Calculated properties

Al4SnC2Se (space group P-6m2), on the lattice of Sc4SnC2Se
functional: MN15-L
electronic DOS in a window of about ±0.2 eV centered on the Fermi energy: 0.199 states/eV per atom

Cu6GaSb (space group #25)
functional: PBEsol+D3
electronic DOS in a window of about ±0.2 eV centered on the Fermi energy: 0.270 states/eV per atom

L21 TiFe2Ga
functional: LDA (VWN)
remark: doubtful: the cells may differ in a second way, such as a distortion that only some of them made, so their differences needn't come from the stated change
electronic DOS in a window of about ±0.2 eV centered on the Fermi energy: 0.941 states/eV per atom

Hf2V (space group #12)
functional: DFT (r2SCAN)
electronic DOS in a window of about ±0.2 eV centered on the Fermi energy: 1.070 states/eV per atom

Ni5Cu (space group #123)
functional: EV93
electronic DOS in a window of about ±0.2 eV centered on the Fermi energy: 1.417 states/eV per atom
spin polarisation near the Fermi level: -76.52 %
largest atomic spin magnetic moment: 0.691 Bohr magnetons

body-centered cubic Mo, -1.5% biaxial strain in the (111) plane
functional: AM05
electronic DOS in a window of about ±0.2 eV centered on the Fermi energy: 0.605 states/eV per atom
average Fermi velocity: 8.171 10⁵ m/s
energy relative to the unstrained structure: 9.665 meV per atom
average in-plane normal stress (+ tensile, − compressive): -6.569 GPa

Sb2O2Se (space group #71), at 1.5 GPa
functional: optB88-vdW
electronic DOS in a window of about ±0.2 eV centered on the Fermi energy: 0.070 states/eV per atom

Al5Sc3 (space group Cmmm)
functional: DFT (r2SCAN)
electronic DOS in a window of about ±0.2 eV centered on the Fermi energy: 0.526 states/eV per atom
VRH shear modulus G: 59.73 GPa
VRH Young's modulus: 145.2 GPa
Poisson's ratio (Hill): 0.215
polycrystalline P-wave velocity: 7.356 km s⁻¹
speed of sound (shear waves, polycrystal): 4.431 km s⁻¹

Ti2Rh (space group #139), +3% uniaxial strain along [001], other dimensions held
functional: DFT (r2SCAN)
electronic DOS in a window of about ±0.2 eV centered on the Fermi energy: 0.442 states/eV per atom
average Fermi velocity: 4.305 10⁵ m/s
energy relative to the unstrained structure: 9.935 meV per atom
σ_uniaxial (tensile > 0): 6.728 GPa

Fe3Ni (space group #166)
functional: PBEsol+SOC
electronic DOS in a window of about ±0.2 eV centered on the Fermi energy: 0.901 states/eV per atom
largest atomic spin magnetic moment: 2.555 Bohr magnetons
largest orbital moment magnitude on any atom: 0.056 Bohr magnetons

RuGe2 (space group P4/mmm), on the lattice of RuSi2
functional: hybrid DFT (HSE06)
electronic DOS in a window of about ±0.2 eV centered on the Fermi energy: 0.125 states/eV per atom

Ti2SnSe6 (space group P-31m), +2.4% shear strain between [11-20] and [1-100]
functional: DFT-LDA
electronic DOS in a window of about ±0.2 eV centered on the Fermi energy: 0.380 states/eV per atom

Fe7Ni (space group Pmmm), -2.25% biaxial strain in the (001) plane
functional: optPBE-vdW
electronic DOS in a window of about ±0.2 eV centered on the Fermi energy: 1.104 states/eV per atom
spin polarisation near the Fermi level: -18.23 %
largest atomic spin magnetic moment: 2.609 Bohr magnetons

MnMoP2 (space group #194)
functional: hybrid DFT (HSE06)
electronic DOS in a window of about ±0.2 eV centered on the Fermi energy: 0.380 states/eV per atom
largest atomic spin magnetic moment: 3.458 Bohr magnetons

Y2Fe2In (space group #65), +0.8% biaxial strain in the (010) plane
functional: vdW-DF-cx
electronic DOS in a window of about ±0.2 eV centered on the Fermi energy: 0.925 states/eV per atom

NbMn3Te4 (space group #215)
functional: hybrid DFT (HSE06)
electronic DOS in a window of about ±0.2 eV centered on the Fermi energy: 0.329 states/eV per atom
spin polarisation near the Fermi level: -100 %
largest atomic spin magnetic moment: 4.254 Bohr magnetons

IrPt2NiAl4 (space group #65)
functional: DFT (r2SCAN)
electronic DOS in a window of about ±0.2 eV centered on the Fermi energy: 0.327 states/eV per atom

NbTi2S2Se4 (space group #156)
functional: SOGGA
electronic DOS in a window of about ±0.2 eV centered on the Fermi energy: 0.495 states/eV per atom

V4InAlC2 (space group #187)
functional: DFT (PBEsol)
electronic DOS in a window of about ±0.2 eV centered on the Fermi energy: 0.590 states/eV per atom

TbPtC2 (space group #38)
functional: DFT (r2SCAN)
electronic DOS in a window of about ±0.2 eV centered on the Fermi energy: 0.797 states/eV per atom
average Fermi velocity: 1.533 10⁵ m/s
spin polarisation near the Fermi level: -71.84 %
largest atomic spin magnetic moment: 5.855 Bohr magnetons

A15 V3Ga
functional: WC
electronic DOS in a window of about ±0.2 eV centered on the Fermi energy: 1.817 states/eV per atom

Au8Li (space group I4/mmm)
functional: rMGGAC
electronic DOS in a window of about ±0.2 eV centered on the Fermi energy: 0.267 states/eV per atom

Fe5SbAs3 (space group #44)
functional: DFT (r2SCAN)
electronic DOS in a window of about ±0.2 eV centered on the Fermi energy: 0.622 states/eV per atom
spin polarisation near the Fermi level: -42.62 %
largest atomic spin magnetic moment: 2.880 Bohr magnetons

Y2ScIrGa3Sn2 (space group #38)
functional: r2SCAN+D3(BJ)
electronic DOS in a window of about ±0.2 eV centered on the Fermi energy: 0.257 states/eV per atom

TiNiB (space group P-3m1), on the lattice of TiAuB
functional: DFT (PBEsol)
electronic DOS in a window of about ±0.2 eV centered on the Fermi energy: 0.671 states/eV per atom

1T-SiTe2 (space group P-3m1), -3% uniaxial strain along [11-20]
functional: r2SCAN+D3(BJ)
electronic DOS in a window of about ±0.2 eV centered on the Fermi energy: 0.373 states/eV per atom
average Fermi velocity: 5.551 10⁵ m/s
energy relative to the unstrained structure: 4.461 meV per atom
σ_uniaxial (tensile > 0): -2.005 GPa

Au2Se (space group P-3m1)
functional: LDA (VWN)
electronic DOS in a window of about ±0.2 eV centered on the Fermi energy: 0.553 states/eV per atom
average Fermi velocity: 8.371 10⁵ m/s

Hg5Cu3 (space group P4/mmm)
functional: optB88-vdW
electronic DOS in a window of about ±0.2 eV centered on the Fermi energy: 0.354 states/eV per atom

Fe2PtAl3 (space group #123)
functional: vdW-DF2
electronic DOS in a window of about ±0.2 eV centered on the Fermi energy: 0.817 states/eV per atom
largest atomic spin magnetic moment: 0.000 Bohr magnetons

YPd4Cu2Si (space group #166), +0.75% biaxial strain in the (0001) plane
functional: r2SCAN+D3(BJ)-ATM+SOC
electronic DOS in a window of about ±0.2 eV centered on the Fermi energy: 0.444 states/eV per atom
energy relative to the unstrained structure: 1.195 meV per atom
average in-plane normal stress (+ tensile, − compressive): 1.694 GPa

Si2Se3 (space group #162)
functional: LDA+SOC
electronic DOS in a window of about ±0.2 eV centered on the Fermi energy: 0.388 states/eV per atom

PbZnSTe (space group #160), at 0.5 GPa
functional: optPBE-vdW
electronic DOS in a window of about ±0.2 eV centered on the Fermi energy: 0.109 states/eV per atom